r2SCAN+rVV10 predicts that a Hf atom (in Br2HHfS; bonded to S and 2 Br, and to 2 O of the surface) of the adsorbed product of the step O-HfBr3* + H2S → O-HfBr2(SH)* + HBr (earlier: HfBr4 binds at O-H and loses Br as HBr) on OH-terminated α-cristobalite SiO2(101) bearing 4.9 single Si–OH groups per square nanometer (coverage 0.61 per nm²) (remark: the product may have lower forms) has a bond length Hf-S of 2.47 Å, a shortest bond length Hf-Br of 2.48 Å, a longest bond length Hf-Br of 2.52 Å, a shortest bond length Hf-O (to the surface) of 1.92 Å, a longest bond length Hf-O (to the surface) of 2.35 Å and a height above the adsorbate-free surface's top heavy atom of 1.3 Å.